Q: What does PBEsol ΔSCF on r2SCAN+rVV10 geometries give for a surface Rh atom (bonded to 9 Rh, and to N of the adsorbate; 0.1 Å above the adsorbate-free surface's top heavy atom) beside the adsorbed product of the step NH3 → NH2* + H* (NH3 dissociates at a bond to H) on adsorbate-free Rh(111) (adsorbed at a surface density of 1.01 × 10¹⁴ per cm²) (remark: the product may have lower forms)?
A: The Rh 3d5/2 binding energy (referenced to the Fermi level, calibrated to one measured line) is 307.19 eV and the EB(Rh 3d5/2) − EB(substrate Rh 3d5/2) is -0.03 eV.

Q: What does r2SCAN on r2SCAN+rVV10 geometries give for 2H-WS2 (P63/mmc) with a substitutional Cl_S density of 7.7×10²⁰ cm⁻³ (2.08% of the S sublattice) (no SOC, bulk layered, periodic neutral dopants at the undoped r2SCAN+rVV10 lattice constants, 3m site) (remark: not checked against measurements; another form is close in energy, and other methods may prefer it)?
A: The εF − εc for rigid undoped-host bands at matched electron concentration is 0.159 eV and the g(EF) of the undoped host in the rigid-band model at equal electron concentration is 8e+21 per eV per cm³.

Q: What does DFT-r2SCAN give for an In atom (neighbours O at 2.05, 2.12, 2.23 and 2.29 Å; nearest metal Zn at 3.17 Å; 3.93 Å from the defect) at an O vacancy holding one H (charge 0; as H on metal; the missing O was bonded to 3 In; nearest metals In at 2.0 Å, In at 2.2 Å, In at 2.3 Å, Zn at 3.1 Å and In at 3.1 Å) in InGaZnO4 in the amorphous state (remark: not checked against measurements; a learned potential made the glass; the structure isn't a minimum in HSE06; it may ionize in a larger cell; this method's Ga and In couplings were 30 to 70% too small in two measured radicals; the isotropic part lacks core polarization; this form is never the stable one in HSE06)?
A: The isotropic hyperfine interaction with the indium-115 nucleus is 836 MHz, the A_min(¹¹⁵In) (hyperfine principal value of smallest magnitude) is 808 MHz, the middle eigenvalue of the In-115 hyperfine matrix (ordered by magnitude) is 813 MHz and the ¹¹⁵In hyperfine coupling tensor principal component (largest in magnitude) is 886 MHz.

Task: estimate the DFT-r2SCAN result for a Ga atom (bonded to 5 O; 2.37 Å from the defect) at interstitial H (charge +1; as a hydroxyl; nearest metals Ga at 2.4 Å, In at 2.6 Å, Ga at 2.7 Å, In at 2.7 Å and Ga at 2.8 Å) in amorphous InGaO_x (In/Ga = 2/1) (remark: such values missed their lab check; a learned potential made the glass).
Answer: ⁷¹Ga NMR quadrupolar coupling parameter C_Q -28.9 MHz and quadrupolar asymmetry 0.24

Task: estimate the RPBE result for Sn diffusion along the coincidence interface of Cu(111) with C-terminated 3C-SiC(-1-1-1) (13:9 lattice match, 13.9° rotation, strains of -1.4% and -1.4% in SiC) (remark: the same calculation in r2SCAN missed its lab check; an idealized interface).
Answer: Em(Sn_Cu–V_Cu) along [-101] 1.15 eV and Em(Sn_Cu–V_Cu) along [1-21] 1.15 eV

Task: estimate the HSE06 on r2SCAN geometries result for Ti_Ga at an (a+c)-type threading mixed dislocation in GaN (P63mc, hexagonal) (1/3⟨11-23⟩ dislocation on (1-100), line parallel to [0001], energetically preferred core among those found, defect–defect distance along the line 10.4 Å) (remark: the same calculation in r2SCAN missed its lab check in Si; may not be converged with the cell's size; the clean core glided as it trapped holes).
Answer: binding energy to the dislocation (positive = attractive) at a Fermi level 1 eV above the VBM 1.00 eV and binding energy to the dislocation (positive = attractive) at a Fermi level 2.79 eV above the VBM 1.78 eV

Q: What does HSE06 + one-dimensional multiphonon theory give for the P_Ge-P_Ge associate in diamond-cubic Ge (total magnetization (μB): 1 for q = +1, 0 for q = 0) (remark: the pair isn't bound at some charges; other routes probably dominate; depends on where the coupling is taken; such values missed their lab check badly, and real capture can be far faster)?
A: The direct multiphonon hole capture cross-section at 300 K, charge state 0 is 2.2e-21 cm², the direct multiphonon hole capture cross-section at 150 K, charge state 0 is 9.5e-22 cm², the direct multiphonon hole capture cross-section at 450 K, charge state 0 is 2.9e-21 cm², the nonradiative hole capture coefficient at 300 K, direct multiphonon emission, for a centre initially in charge state 0 is 4.2e-14 cm³/s and the thermal activation energy of σp near 300 K, hole capture by the defect in charge state 0 is 0.02 eV.

Task: estimate the PBEsol on HSE06 geometries result for the Y_Zr-Y_Zr associate in HfZrO4 (Pc, monoclinic) (polar orthorhombic phase, alternating Hf/Zr (001) layers, charge state -1, S = 1/2, approximately C1 symmetry) (remark: this charge is never the stable one).
Answer: net unpaired spin on all hafnium atoms combined -0.02 electrons, net unpaired spin on all oxygen atoms combined 1.03 electrons, net unpaired spin on all yttrium atoms combined 0.00 electrons and net unpaired spin on all zirconium atoms combined -0.01 electrons